Computed values

AM05 predicts that Mo2Co [Fm-3m] (at 6 GPa) has a computed band gap of 0.00 eV.

HSE06@PBE predicts that ordered Mg0.5Zn0.5GeO3 [R3] has a computed band gap of 4.87 eV.

PBE+D3(BJ) predicts that Nb2O5 [P21/m] (-1.2% uniaxial strain along [100]) has a computed band gap of 2.66 eV. Measurements on unstrained Nb2O5 (amorphous) find a band gap of 3.4 eV.

PBE+U gives MgCd2ZnO4 [P3m1] a computed band gap of 0.22 eV.

LDA gives Mn3IrAl3Sn [P-6m2] ((0001) plane strained biaxially by -0.8%) a computed band gap of 0.00 eV.

GW (G₀W₀@PBEsol) gives Li2TiO3 [Immm] ([001], [100] shear strain component = +3.38%) a computed band gap of 4.04 eV.

PBE+D3(BJ) predicts that ordered PtReSe3.5Te0.5 [Pm] has a computed band gap of 0.00 eV.

GGA-PBE gives FePtNi2 [Pmm2] (+1.5% uniaxial strain along [100]) a computed band gap of 0.00 eV.